alpha-Al$_{2}$O$_{3}$, Te$_\text{O}$ center, M$_{tot}$ = 1 μ_B at q = +1, M$_{tot}$ = 0 μ_B at q = 0 / DFT (r2SCAN) (remark: such barriers missed their lab check, and real ones can be far lower) / classical barrier to electron trapping by the defect in charge state +1, from configuration-coordinate curves 1.48 eV / non-radiative electron-capture barrier by Marcus theory, starting from charge state +1 1.59 eV / classical hole capture barrier at charge 0 from the configuration coordinate diagram 0.81 eV / Marcus barrier height for hole trapping at the defect with charge 0 0.57 eV
interstitial Ag atom in phosphosilicate glass with P/Si ratio 1/8, total cell charge 0, mean over cells of the lowest-energy site / DFT (r2SCAN) (remark: this method missed its lab check; the glass is a bond-switching model) / nearest-neighbor distance of Ag 2.89 Å
hydroxylated monoclinic HfO2(-111), with 2.3 terminal OH and 2.3 bridging OH per nm², surface Hf atom (bonded to 6 O, and to Cl of the adsorbate; 1.5 Å below the adsorbate-free surface's top heavy atom; one of 2 alike) beside reacted SiMe2Cl2 (split into C2H6ClSi (on Hf and O) and Cl (on Hf)), coverage 0.76 per nm² / r2SCAN ΔSCF on r2SCAN+rVV10 geometries (remark: its lab check passed, but had no case like this; its calibration, in a metal, may not carry over; other products may be lower; less sure for a transition metal in a compound) / Hf 4f7/2 core ionization energy (relative to the vacuum level of the surface with no adsorbate, calibrated using one experimental peak) 21.42 eV
HCHO dissociation into HCO and H on Ni$_{2}$Al$_{3}$(10$\bar{1}$1) / non-spin-polarized r2SCAN+rVV10//rev-vdW-DF2 (remark: the same calculation in rev-vdW-DF2 missed its lab check; these minima needn't be the lowest) / intrinsic forward barrier from the minimum immediately before the transition state 0.753 eV / reverse barrier from the local minimum just after the transition state 0.073 eV
rhombohedral LaAlO3 [R-3c], vacancy of Al next to interstitial H, charge -2 / DFT (r2SCAN) / mean Bader charge on 4 La atoms at 3.4 Å from the defect centre 2.14 e / atoms-in-molecules (AIM) charge of one aluminum atom 3.9 Å from the defect's center 2.51 e / atoms-in-molecules (AIM) charge of one aluminum atom 4.3 Å from the defect's center 2.51 e
amorphous Si3N4 with 4.3 NH2 and 4.3 NH per nm², etch step (*N)SiF3 + HF(g) + HF(g) → *NH + HF(g) + SiF4(g) (HF breaking the last Si-N back bond, with a second HF as the proton's relay; once the site has reacted with 2 HF), at a site where one Si atom starts bonded to F at 1.58, F at 1.58, F at 1.58, N at 1.67 Å, 1.16 nm² cell / transition-state theory on RPBE//r2SCAN+rVV10 (remark: r2SCAN+rVV10 missed its lab check on barriers; a higher saddle may lie on the way; its edge-sharing tetrahedra may be unusually reactive; one patch of a glass that a learned potential made; one site of one small amorphous model; the surface is metastable, as it has a lower form) / log10 of the surface reaction rate constant in s⁻¹ at 25 °C, from the adsorbed state -14.1 / log10 of the surface reaction rate constant in s⁻¹ at 250 °C, from the adsorbed state -3.0 / log10 of the surface reaction rate constant in s⁻¹ at 600 °C, from the adsorbed state 2.9
thermal ALD of Cu on Cu(111) from [Cu(Me-amd)]2, then SiH(CH3)3, doses: 10 Pa for 2 s then 100 Pa for 10 s, with 5 s purges, Me-amd: N,N'-dimethylacetamidinate / a mean-field microkinetic model on optB88-vdW//rev-vdW-DF2 (worse than guessing on published processes) (remark: this model missed its lab check; the precursor already loosens a ligand as it lands; the model has no sink for the precursor's carbon, so any that stays limits growth; unlimited, CVD-like growth from an endless supply of gas) / net per-cycle Cu growth at 100 °C 0.35 atoms/nm² / net per-cycle Cu growth at 300 °C 5600 atoms/nm²
A-La$_{2}$O$_{3}$, Cr$_\text{La}$ center, M$_{tot}$ = 1 μ_B at q = +2, M$_{tot}$ = 2 μ_B at q = +1 / hybrid DFT (HSE06) (remark: such values missed their lab check) / relaxation energy in charge state +2, from the equilibrium geometry of charge state +1 1.23 eV / Huang–Rhys factor S for relaxation in charge state +2 from the geometry of charge state +1 33 / ħΩ (charge +2, +2/+1 configuration coordinate) 32 meV / relaxation energy in charge state +1, from the equilibrium geometry of charge state +2 1.28 eV / Huang–Rhys factor S for relaxation in charge state +1 from the geometry of charge state +2 35 / ħΩ (charge +1, +2/+1 configuration coordinate) 32 meV
indium gallium oxide (amorphous, 1 In per 5 Ga), Ga atom (neighbours O at 1.86, 1.86 and 1.87 Å; H at 1.55 Å; nearest metal Ga at 3.23 Å; 1.55 Å from the defect) at an O vacancy holding one H (charge +1; as H on metal; the missing O was bonded to 1 In and 2 Ga; nearest metals Ga at 1.7 Å, In at 2.2 Å, Ga at 2.8 Å, Ga at 3.0 Å and Ga at 3.3 Å) / LAK on r2SCAN geometries (remark: such values missed their lab check; a learned potential made the glass; includes a lasting rearrangement of the glass; the sign means little, as η is near 1) / ⁷¹Ga quadrupole coupling C_Q (eQV_zz/h) -28.0 MHz / asymmetry parameter η of the electric field gradient tensor 0.94
Hf_Si near the HfO$_{2}$/Si(001) interface, 1.3 Å into the Si from interface 2, the lower (001) face of Si against HfO2, at a site bonded to 4 Si / HISS (remark: one site in one model; one charge is only metastable; includes a wider rearrangement of the stack) / 0/-1 CTL with respect to the VBM of Si 1.43 eV
an extra Pt atom in amorphous InGaZnO4, charge +3, Fermi level at mid-gap, mean over cells' lowest sites / DFT (r2SCAN) (remark: not checked against measurements; a learned potential made the glass) / E$_{sol}$ vs. bulk Pt 0.94 eV / dissolution energy with respect to a free Pt atom -4.73 eV
gallium zinc oxide (amorphous, 5 Ga per 1 Zn), Ga atom (with a share of the trapped electrons; neighbours O at 1.90, 1.91 and 1.91 Å; nearest metal Ga at 2.47 Å; 1.51 Å from the defect) at an O vacancy with one H 2.8 Å away (charge -1; as H on metal; the missing O was bonded to 3 Ga; the metals nearest to the vacant site are Ga at 1.5 Å, Ga at 1.6 Å, Ga at 2.3 Å, Ga at 2.9 Å and Ga at 3.1 Å) / DFT (r2SCAN) (remark: a learned potential made the glass; metals trap two of the electrons) / number of s electrons gained within the atom's sphere on introducing the defect 0.09
reaction Rh(hfac)(CO)2* → Rh(CO)2* + hfac* on Rh(111) precovered with 5.7 CO per nm², 1.57 nm² cell, hfac: hexafluoroacetylacetonate / harmonic transition-state theory on RPBE//rev-vdW-DF2 (remark: the barrier may be too high, as the path starts above the reactants' lowest state; may be too fast, as any rise to the separated fragments isn't counted; the reactant is unbound in this method, so this means little) / log10 of the forward rate coefficient in s⁻¹ at 200 °C 1.7 / log10 of the forward rate coefficient in s⁻¹ at 300 °C 3.6 / log10 of the forward rate coefficient in s⁻¹ at 400 °C 4.9
monoclinic Ga$_{2}$O$_{3}$, v$_\text{Ga}$-S$_\text{O}$ complex, mean bond lengths 1.84 Å to the 4 O neighbours of the Ga site and 1.91 Å to the 3 Ga neighbours of the O site, net magnetization 1 μB at charge -2 and 0 μB at charge -3 / HISS (remark: one charge is never the lowest (negative U)) / ΔQ in the one-dimensional configuration coordinate diagram (-2/-3) 2.38 amu^½ Å / maximum ionic displacement between the -2 and -3 charge states 0.19 Å
α-cristobalite SiO$_{2}$(101) slab bearing 4.9 single silanols (≡Si-OH) per square nanometer of surface, band of the rock of CH3 bonded to Si (mixed with the antisymmetric Si-C stretch of CH3 bonded to Si; the 2nd highest in wavenumber of 3 such; 2 modes per cell) at the reacting site before the step O-SiMe3* + WF6 → O-WF5* + SiMe3F (earlier: SiMe3(NMe2) binds at O-H and loses NMe2 as HNMe2), cell covering 1.6 square nanometres / r2SCAN+rVV10 (remark: such values missed their lab check in r2SCAN+rVV10) / mean harmonic wavenumber weighted by IR intensity 763 cm^-1 / harmonic wavenumber with deuterium substituted for hydrogen 621 cm^-1
bilayer of H-WSeTe (Te-W-Se from the bottom) on H-WSeTe (Se-W-Te from the bottom) in AbA AcA stacking, stacking listed bottom to top, anions in uppercase / DFT (LDA) (remark: not checked against measurements) / ΔE relative to AbA BaB stacking 95.06 meV per unit cell / vertical distance between the nearest atomic planes of adjacent layers 4.158 Å
the gas-phase dissociative electron attachment e⁻ + SnH3(OSiMe3) → SnH3 + OSiMe3⁻ / CCSD(T)//ωB97X-D3(BJ) (remark: not checked against measurements) / thermochemical threshold at 0 K 1.13 eV
reaction TaCl5(g) + H2(g) + NH3(g) → TaN(s) + 5 HCl(g) / r2SCAN+rVV10//rev-vdW-DF2 (remark: this method missed its lab check, putting depositions too far uphill) / electronic energy change of the reaction, ΔE 2.31 eV / Gibbs free energy of reaction at 200 °C and 1 bar partial pressure of each gas 0.87 eV / Gibbs free energy of reaction at 300 °C and 1 bar partial pressure of each gas 0.63 eV / Gibbs free energy of reaction at 400 °C and 1 bar partial pressure of each gas 0.39 eV
pair of In$_{2}$S$_{3}$ monolayers isostructural with α-In$_{2}$Se$_{3}$ and stacked fourfold side to fourfold side as AcBbA (lower) and BcCaB (upper), with +2% biaxial strain applied, stacking notation starts at the bottom, capitals mark anions / rev-vdW-DF2 (remark: not checked against measurements; a layer's own planes slip at some shifts, so it may keep its form only by symmetry) / vertical distance between the nearest atomic planes of adjacent layers 2.911 Å / electrostatic potential step Δφ across the slab (vacuum above minus below) 29.6 mV / wavenumber of the rigid-layer shear mode 15.9 cm^-1 / layer-breathing mode (LBM) frequency for rigid layers 25.9 cm^-1 / atom-averaged electrostatic potential of the upper layer minus that of the lower layer 28.8 mV
polar Pca2₁ phase of Hf$_{0.5}$Zr$_{0.5}$O$_{2}$ with 3.12 cat.% Ge and 3.12 cat.% Ti, mechanically free, single SQS configuration Hf$_{15}$Zr$_{15}$GeTiO$_{64}$, uniform polarization flip, spacer layers turn polar and polar layers turn into spacers / r2SCAN+rVV10 (remark: this method missed its lab check; another path to the same state is lower; real films switch at far lower fields) / E$_{c}$,int from the path's maximum slope, forward direction 12.0 MV/cm / intrinsic E$_{c}$ from the steepest slope of the path (backward) 12.1 MV/cm
hexagonal SiC [P6$_{3}$mc, no. 186], silicon interstitial at an a-type edge dislocation threading along [0001], 4H, Burgers vector b = 1/3⟨11-20⟩, dislocation line ∥ [0001], (1$\bar{1}$00) glide plane, most stable core found, one defect every 10.1 Å along the dislocation / DFT (r2SCAN) (remark: this method missed its lab check in Si; may not be converged with the cell's size; a better reconstructed core would probably bind less; may include the metastable core's own relaxation) / binding energy to the dislocation (positive = attractive) at a Fermi level 0.69 eV above the VBM 9.79 eV / binding energy to the dislocation (positive = attractive) at a Fermi level 1.38 eV above the VBM 10.83 eV
aqueous Si-Si bond oxidation reaction SiF$_{3}$-SiH$_{2}$F + H$_{2}$O$_{2}$ (cluster model of silicon), 3 extra explicit H2O, [etchant] = 1 M, multistep oxidation, not the lowest path found / DLPNO-CCSD(T)/CBS//B3LYP-D4 plus ωB97M-V/SMD solvation (remark: this method missed its lab check) / Gibbs energy of activation at 25 °C taken as the largest increase from the reactants or any preceding minimum 46.6 kJ mol⁻¹
HfZrO4 [Pc], Al on Zr's site next to W on Hf's site, polar orthorhombic phase, Hf and Zr in alternate (001) planes, charge +2, spin 1/2, about C1 symmetry, nucleus: Hf with 7 O at 2.00 to 2.31 Å, 2.28 Å from the atom with the most spin / hybrid DFT (HSE06) (remark: the isotropic part lacks core polarization) / ¹⁷⁷Hf principal hyperfine coupling constant (smallest in magnitude) -10.6 MHz / ¹⁷⁷Hf principal hyperfine coupling constant (middle by magnitude) -11.1 MHz / ¹⁷⁷Hf HFC principal value A$_{ii}$ (greatest in magnitude) -11.9 MHz
gas-phase reaction Hf(CH3)2Cp2 + Si(NH2)4 → Hf(CH3)2(NH2)Cp + Si(NH2)3(cyclo[CHCHCHCHCH]), second reactant: a molecular model of an amino group; surface modeled: silicon nitride / r2SCAN-D4//ωB97X-D3(BJ) (remark: not checked against measurements; the saddle lies below the separated products; another of the model's groups binds in the highest saddle, which may lie too low; a lower saddle may exist) / activation enthalpy at 298 K relative to the separated reactants on the singlet surface 130.3 kJ mol⁻¹
wurtzite-structure ZnS with 25% of its cation sites occupied by Ca, 0 GPa, one Zn$_{36}$Ca$_{12}$S$_{48}$ quasirandom supercell, lowest of the unconstrained ferroelectric switching paths found, 48 formula units / HSE06 on r2SCAN+rVV10 geometries (remark: not checked against measurements) / ΔE$_{sw}$ (switching barrier) 52.2 meV per formula unit
RhCl3* → RhCl2* + Cl* on H-precovered Al/Rh-terminated RhAl(110) (11.9 H/nm²), in-plane cell area 1.01 nm² / harmonic transition-state theory on RPBE//rev-vdW-DF2 (remark: it may split as it lands; may be too fast, as any rise to the separated fragments isn't counted) / log10 of the forward rate coefficient in s⁻¹ at 200 °C 8.5 / log10 of the forward rate coefficient in s⁻¹ at 300 °C 9.3 / log10 of the forward rate coefficient in s⁻¹ at 400 °C 9.8
zb-AlN with 4.17% P on the anion sublattice, Al$_{48}$P$_{2}$N$_{46}$ supercell, cell shape and volume relaxed to zero stress / r2SCAN+rVV10 / cell volume normalized per cation site 21.44 Å³
dissociation of adsorbed Ti(CH$_{3}$)Cl$_{3}$ into adsorbed TiCl$_{3}$ and CH$_{3}$ on the Al-terminated Al$_{3}$Ti(110) surface / RPBE//rev-vdW-DF2 (remark: the program warned about an electronic state) / reaction barrier measured from the adsorbed reactant 0.53 eV / saddle-point energy with respect to the gaseous reactant -0.39 eV
Ru in place of one Ti atom 1.3 Å below the Si-terminated C49-TiSi2(021) surface, axes a < c < b / rev-vdW-DF2 (remark: this method missed its lab check on pure metals; the real surface would probably be partly covered by its own adatoms) / Ru-for-Ti substitution energy vs. solid ruthenium and titanium 1.13 eV / solute segregation energy (zero at the corresponding site 4.5 Å deep, negative where this site is more stable) -0.66 eV
nitrided SiO2 on 4H-SiC(11-20), Si atom (bonded to 1 O at 1.61 Å, 2 N at 1.72 to 1.87 Å and 1 C at 1.86 Å; 2.0 Å from the defect's centre; 0.7 Å into the 4H-SiC from the interface) at interstitial H (charge +1; 1.9 Å into the 4H-SiC from the interface) in a stack / hybrid DFT (HSE06) (remark: one small model of the interface) / Si IAO charge (ground state) 1.49 e
InP [F-43m], ordered alloy with Si on 1 of 8 In sites, neutral In7SiP8 cell of symmetry F-43m, in tension along [111], other stresses relaxed / DFT (r2SCAN) / transverse strain along [1$\bar{1}$0] at 15% tensile strain -2.8 % / transverse strain along [1$\bar{1}$0] at 15.6% tensile strain -2.8 % / transverse strain along [1$\bar{1}$0] at 16.2% tensile strain -2.8 % / transverse strain along [1$\bar{1}$0] at 17.5% tensile strain -2.9 % / transverse strain along [1$\bar{1}$0] at 20% tensile strain -2.8 % / transverse strain along [1$\bar{1}$0] at 22.5% tensile strain -2.8 %
Co-decorated Σ5 (310)[001] symmetric tilt GB in face-centred cubic Ir, replacing Ir, 1.07 solute atoms per nm² / PBEsol + Landauer transport (remark: the same calculation in r2SCAN missed its lab check on pure metals' clean boundaries; the solute hardly binds there; the solute's site lies off the boundary plane; what a magnetic solute adds depends strongly on the functional; the functionals differ on the solute's moment; may not be converged) / additional specific resistance due to the solute 0.004 fΩ m² / resistance–area product (RA) 0.788 fΩ m² / mean electron reflectance 61.9 % / Landauer conductance divided by cross-sectional area 0.7848 ×10¹⁵ S/m²